First-principles data

According to PBEsol+DMFT, a (11$\bar{2}$0)-oriented surface of IrCo$_2$Ni (space group #187) (5.2 Å thick) has a largest persistent d-electron local moment in the paramagnet of 1.638 Bohr magnetons, a maximum short-time (τ = 0) d-shell moment of 1.908 Bohr magnetons and a m*/m$_{band}$ of 4.439.
At the PBEsol+DMFT level, YMnCrSi$_2$ (space group #119) shows a largest persistent d-electron local moment in the paramagnet of 2.612 Bohr magnetons and a maximum short-time (τ = 0) d-shell moment of 3.129 Bohr magnetons.